First-principles data

Q: What does r²SCAN+rVV10 give for LaI2F in #160?
A: The average electron effective mass is 1.80 m0.

Task: estimate the r²SCAN+U result for Mg2CoWO6 in #14.
Answer: average electron effective mass 4.20 m0

Q: What does DFT (r2SCAN) give for PbTa3(PO4)6 in R3?
A: The average electron effective mass is 6.40 m0.

Q: What does DFT (r2SCAN) give for Cu3In2(PO4)4 in #14?
A: The average electron effective mass is 14.00 m0.

Q: What does DFT (r2SCAN) give for lithium perrhenate (LiReO4) in #2?
A: The average electron effective mass is 15.00 m0.

Q: What does r²SCAN+rVV10 give for PbYCuTe3 in #63?
A: The average electron effective mass is 0.42 m0.

Q: What does r²SCAN+rVV10 give for C20H24N8O6S6 in P-1?
A: The average electron effective mass is 6.70 m0.

Q: What does r²SCAN+rVV10 give for AuGaI2Br2 in P1?
A: The average electron effective mass is 0.70 m0.

Task: estimate the DFT (r2SCAN) result for Na2Ag2US4 in #12.
Answer: average electron effective mass 4.00 m0

Q: What does DFT (r2SCAN) give for PrZn3P3 in #194?
A: The average electron effective mass is 0.45 m0.

Q: What does DFT (r2SCAN) give for tetragonal stannous fluoride?
A: The average electron effective mass is 0.71 m0.

Q: What does r²SCAN+U give for BaNiPdO4 in Imma?
A: The average electron effective mass is 3.20 m0.

Task: estimate the r²SCAN+U result for Li4CuNi3O8 in #12.
Answer: average electron effective mass 3.80 m0

Q: What does r²SCAN+rVV10 give for K5SnSb3 in P21/c?
A: The average electron effective mass is 1.50 m0.

Q: What does r²SCAN+U+rVV10 give for molybdenum oxytrichloride (MoOCl3) in #14?
A: The average electron effective mass is 22.00 m0.

Task: estimate the DFT (r2SCAN) result for barium peroxide (BaO2) in #15.
Answer: average electron effective mass 0.71 m0

Task: estimate the DFT (r2SCAN) result for Y2TeO6 in P212121.
Answer: average electron effective mass 0.64 m0

Task: estimate the r²SCAN+rVV10 result for K2IrBr4F2 in #12.
Answer: average electron effective mass 25.00 m0

Task: estimate the HSE06+SOC result for copper germanium selenide (Cu2GeSe3) in #9.
Answer: average electron effective mass 0.10 m0

Q: What does r²SCAN+rVV10 give for C16H32N6NiO14 in #2?
A: The average electron effective mass is 11.00 m0.

Task: estimate the DFT (r2SCAN) result for Ba2TeO5 in #15.
Answer: average electron effective mass 0.60 m0

Task: estimate the DFT (r2SCAN) result for Ba7Ir6O19 in #12.
Answer: average electron effective mass 3.10 m0

Q: What does r²SCAN+U+rVV10 give for FeC2O4·2H2O in #15?
A: The average electron effective mass is 4.00 m0.

Task: estimate the r²SCAN+rVV10 result for Cs2PaI2Br4 in #12.
Answer: average electron effective mass 9.10 m0